Simulation summary

Within TASK, a Si vacancy near the SiO₂/relaxed Si₀.₂₅Ge₀.₇₅(001) interface (2.4 Å into the Si0.25Ge0.75 from interface 1, at a site bonded to 2 Ge + 2 Si) (remark: one site in one model; shallow levels aren't counted; includes a wider rearrangement of the stack) is found to have a stable charge with the Fermi level at the VBM of Si0.25Ge0.75 of -1 e and a stable charge with the Fermi level at the CBM of Si0.25Ge0.75 of -2 e.